Computed values

Formula & Case & Method & Remark & Result \\
\hline
InGaZnO4 (amorphous) & In atom (neighbours O at 2.16, 2.17, 2.18, 2.19, 2.21 and 2.21 Å; nearest metal Ga at 2.96 Å; 3.85 Å from the defect) at interstitial H (charge 0; as H on metal; nearest metals Zn at 1.8 Å, Zn at 2.3 Å, In at 3.2 Å, Ga at 3.2 Å and In at 3.3 Å) & LAK on r2SCAN geometries & a learned potential made the glass; the structure isn't a minimum in HSE06; this form is never the stable one in HSE06 & net s spin on the atom (in its PAW sphere) -0.001 electrons; net p spin on the atom (in its PAW sphere) -0.001 electrons; net d spin on the atom (in its PAW sphere) 0.000 electrons \\
amorphous gallium zinc oxide with an atomic Ga:Zn ratio of 1:2 & O atom (neighbours Ga at 1.84 Å (which has 3 O), Zn at 1.92 Å (4 O), Zn at 2.16 Å (4 O); 3.21 Å from the defect) at an O vacancy (charge +1; the missing O was bonded to 1 Ga and 3 Zn; nearest metals Ga at 1.6 Å, Zn at 2.3 Å, Zn at 2.4 Å, Zn at 2.5 Å and Ga at 3.5 Å) & LAK on r2SCAN geometries & a learned potential made the glass; this form is never the stable one in HSE06 & net s spin on the atom (in its PAW sphere) 0.005 electrons; net p spin on the atom (in its PAW sphere) 0.064 electrons \\
amorphous In-Ga-Zn oxide (In:Ga:Zn = 1:1:2) & H atom (neighbours Zn at 1.67 Å (which has 3 O), In at 1.81 Å (4 O); nearest O at 2.27 and 2.60 Å) at an O vacancy holding two H (charge +1; as two H on metals; the missing O was bonded to 1 In and 3 Zn; nearest metals Zn at 1.8 Å, Zn at 2.1 Å, In at 2.1 Å, Zn at 2.6 Å and Zn at 3.5 Å) & LAK on r2SCAN geometries & a learned potential made the glass; this form is never the stable one in HSE06 & net s spin on the atom (in its PAW sphere) 0.080 electrons \\
amorphous indium gallium oxide with an atomic In:Ga ratio of 3:1 & O atom (neighbours In at 2.08 Å (which has 4 O), In at 2.09 Å (4 O), In at 2.18 Å (6 O); 2.89 Å from the defect) at an O vacancy holding one H (charge 0; as H on metal; the missing O was bonded to 2 In and 1 Ga; nearest metals In at 2.0 Å, In at 2.1 Å, In at 3.4 Å, In at 3.5 Å and In at 3.7 Å) & DFT-r2SCAN & a learned potential made the glass; this form is never the stable one in HSE06 & net s spin on the atom (in its PAW sphere) 0.011 electrons; net p spin on the atom (in its PAW sphere) 0.130 electrons \\
amorphous InGaZnO_x (In/Ga/Zn molar ratio 2/1/3) & O atom (neighbours Zn at 1.93 Å (which has 5 O), In at 2.03 Å (4 O), In at 2.08 Å (5 O); 3.21 Å from the defect) at an O vacancy (charge +1; the missing O was bonded to 1 In and 2 Zn; nearest metals Zn at 1.5 Å, In at 2.0 Å, Zn at 2.6 Å, Zn at 3.3 Å and Zn at 3.4 Å) & LAK on r2SCAN geometries & a learned potential made the glass; it may ionize in a larger cell; this form is never the stable one in HSE06 & net s spin on the atom (in its PAW sphere) 0.006 electrons; net p spin on the atom (in its PAW sphere) 0.069 electrons \\
amorphous InGaZnO_x (In/Ga/Zn molar ratio 1/4/1) & H atom (neighbours Zn at 1.67 Å (which has 3 O), Zn at 2.05 Å (4 O), In at 2.15 Å (5 O); nearest O at 2.60 and 2.61 Å) at an O vacancy holding one H (charge 0; as H on metal; the missing O was bonded to 1 In, 1 Ga and 2 Zn; nearest metals Zn at 1.7 Å, Zn at 1.9 Å, Ga at 2.2 Å, In at 2.4 Å and Ga at 3.5 Å) & LAK on r2SCAN geometries & a learned potential made the glass; this form is never the stable one in HSE06 & net s spin on the atom (in its PAW sphere) 0.001 electrons \\
amorphous Ga2O3 & Ga atom (neighbours O at 1.90, 1.91 and 1.91 Å; H at 2.13 Å; nearest metal Ga at 2.96 Å; 1.97 Å from the defect) with the most spin in its sphere at an O vacancy holding one H (charge 0; as H on metal; the missing O was bonded to 3 Ga; nearest metals Ga at 1.8 Å, Ga at 2.0 Å, Ga at 2.2 Å, Ga at 3.2 Å and Ga at 3.3 Å) & HSE06 on r2SCAN geometries & a learned potential made the glass; this form is never the stable one in HSE06 & net s spin on the atom (in its PAW sphere) 0.239 electrons; net p spin on the atom (in its PAW sphere) 0.125 electrons; net d spin on the atom (in its PAW sphere) -0.001 electrons \\
amorphous indium zinc oxide with an atomic In:Zn ratio of 1:3 & Zn atom (neighbours O at 1.94, 1.99, 2.01 and 2.09 Å; H at 2.18 Å; nearest metal Zn at 2.69 Å; 2.18 Å from the defect) at interstitial H (charge 0; as H on metal; nearest metals Zn at 1.9 Å, Zn at 2.2 Å, Zn at 2.7 Å, Zn at 2.7 Å and Zn at 2.9 Å) & DFT-r2SCAN & a learned potential made the glass; this form is never the stable one in HSE06 & net s spin on the atom (in its PAW sphere) -0.006 electrons; net p spin on the atom (in its PAW sphere) -0.005 electrons; net d spin on the atom (in its PAW sphere) 0.013 electrons \\
amorphous InGaZnO_x (In/Ga/Zn molar ratio 1/3/6) & O atom (neighbours Ga at 1.92 Å (which has 3 O), Zn at 1.95 Å (4 O), Zn at 2.09 Å (4 O), Zn at 2.11 Å (4 O); 2.79 Å from the defect) at an O vacancy (charge +1; the missing O was bonded to 1 In, 2 Ga and 1 Zn; nearest metals Ga at 1.7 Å, Zn at 2.2 Å, In at 2.6 Å, Ga at 2.8 Å and Ga at 3.1 Å) & HSE06 on r2SCAN geometries & a learned potential made the glass; this form is never the stable one in HSE06 & net s spin on the atom (in its PAW sphere) 0.010 electrons; net p spin on the atom (in its PAW sphere) 0.054 electrons \\
amorphous indium zinc oxide with an atomic In:Zn ratio of 1:1 & O atom (neighbours Zn at 1.98 Å (which has 4 O), Zn at 2.02 Å (4 O), Zn at 2.13 Å (4 O), In at 2.15 Å (6 O); 2.47 Å from the defect) at interstitial H (charge 0; as H on metal; nearest metals Zn at 1.7 Å, In at 2.1 Å, Zn at 2.4 Å, Zn at 2.9 Å and In at 3.0 Å) & DFT-r2SCAN & a learned potential made the glass; the structure isn't a minimum in HSE06; this form is never the stable one in HSE06 & net s spin on the atom (in its PAW sphere) 0.003 electrons; net p spin on the atom (in its PAW sphere) 0.103 electrons \\
amorphous InGaZnO_x (In/Ga/Zn molar ratio 2/3/1) & H atom (neighbours Ga at 1.61 Å (which has 3 O), In at 2.08 Å (5 O); nearest O at 2.65 and 2.67 Å) at an O vacancy holding one H (charge 0; as H on metal; the missing O was bonded to 2 In, 1 Ga and 1 Zn; nearest metals In at 1.9 Å, In at 2.0 Å, In at 2.6 Å, In at 2.8 Å and Ga at 3.4 Å) & DFT-r2SCAN & a learned potential made the glass; this form is never the stable one in HSE06 & net s spin on the atom (in its PAW sphere) 0.003 electrons \\
amorphous gallium zinc oxide with an atomic Ga:Zn ratio of 1:1 & Ga atom (neighbours O at 1.83, 1.83 and 1.86 Å; nearest metal Ga at 2.83 Å; 4.89 Å from the defect) with the most spin in its sphere at an O vacancy holding one H (charge 0; as H on metal; the missing O was bonded to 2 Ga and 1 Zn; nearest metals Zn at 1.9 Å, Ga at 1.9 Å, Ga at 2.3 Å, Zn at 3.3 Å and Ga at 3.3 Å) & DFT-r2SCAN & a learned potential made the glass; this form is never the stable one in HSE06 & net s spin on the atom (in its PAW sphere) 0.054 electrons; net p spin on the atom (in its PAW sphere) 0.091 electrons; net d spin on the atom (in its PAW sphere) 0.012 electrons \\
amorphous indium zinc oxide with an atomic In:Zn ratio of 1:5 & Zn atom (neighbours O at 1.94, 1.95 and 1.95 Å; nearest metal Zn at 2.81 Å; 2.3 Å from the defect) at an O vacancy (charge +1; the missing O was bonded to 4 Zn; nearest metals Zn at 1.8 Å, Zn at 2.1 Å, Zn at 2.3 Å, Zn at 2.6 Å and Zn at 3.6 Å) & HSE06 on r2SCAN geometries & a learned potential made the glass; it may ionize in a larger cell; this form is never the stable one in HSE06 & net s spin on the atom (in its PAW sphere) 0.032 electrons; net p spin on the atom (in its PAW sphere) 0.036 electrons; net d spin on the atom (in its PAW sphere) 0.005 electrons \\
amorphous InGaZnO_x (In/Ga/Zn molar ratio 1/1/4) & In atom (neighbours O at 2.11, 2.11, 2.12, 2.14 and 2.17 Å; nearest metal In at 3.15 Å; 3.03 Å from the defect) at an O vacancy (charge +1; the missing O was bonded to 1 In and 2 Zn; nearest metals Zn at 1.8 Å, In at 1.9 Å, Zn at 1.9 Å, Zn at 2.9 Å and In at 3.0 Å) & DFT-r2SCAN & a learned potential made the glass; this form is never the stable one in HSE06 & net s spin on the atom (in its PAW sphere) -0.001 electrons; net p spin on the atom (in its PAW sphere) -0.001 electrons; net d spin on the atom (in its PAW sphere) 0.000 electrons \\
amorphous gallium zinc oxide with an atomic Ga:Zn ratio of 5:1 & O atom (neighbours Ga at 1.83 Å (which has 4 O), Ga at 1.87 Å (4 O), Zn at 2.01 Å (4 O); H at 2.13 Å; 2.13 Å from the defect) at interstitial H (charge 0; as H on metal; nearest metals Zn at 1.9 Å, Ga at 1.9 Å, Ga at 2.2 Å, Ga at 2.9 Å and Zn at 2.9 Å) & LAK on r2SCAN geometries & a learned potential made the glass; this form is never the stable one in HSE06 & net s spin on the atom (in its PAW sphere) 0.006 electrons; net p spin on the atom (in its PAW sphere) 0.106 electrons \\
amorphous InGaZnO_x (In/Ga/Zn molar ratio 5/1/6) & In atom (neighbours O at 2.01, 2.08, 2.19, 2.22 and 2.40 Å; nearest metal In at 3.11 Å; 6.75 Å from the defect) at an O vacancy (charge +1; the missing O was bonded to 2 In and 2 Zn; nearest metals In at 1.7 Å, In at 2.1 Å, Zn at 2.4 Å, Zn at 2.7 Å and Zn at 2.9 Å) & DFT-r2SCAN & a learned potential made the glass; it may ionize in a larger cell; this form is never the stable one in HSE06 & net s spin on the atom (in its PAW sphere) 0.001 electrons; net p spin on the atom (in its PAW sphere) 0.000 electrons; net d spin on the atom (in its PAW sphere) 0.000 electrons \\